DFT results

formula, symmetry, system, theory, substitution energy E_sub [eV]
ordered Ge0.4Si0.6, Cm, "Mg replacing Si (next to 1 Ge and 3 Si), sublattice concentration 1/18", PBEsol, 1.85